Simulation summary

aluminum on Ru sites in the RuAl(110) / Si-terminated 3C-SiC(111) coincidence interface, substituting on the most compressed Ru site, one antisite atom per 1.64 nm², matched at 13:20 surface cells, rotated by 16.1°, SiC strained by 0.8% and -1.3%
functional: DFT (r2SCAN)
remark: not checked against measurements; an idealized interface, with no sites tried inside the SiC; the host has moments that may be an artifact
segregation energy relative to a substitutional site in bulk RuAl (negative = favorable segregation): 0.22 eV

Al(C2H5)2 adsorbed on Al/Rh-terminated RhAl(110)
functional: r2SCAN+rVV10//rev-vdW-DF2
remark: the same calculation in rev-vdW-DF2 missed its lab check
formation energy with Al(s), CH4(g) and H2(g) as reference states: 1.35 eV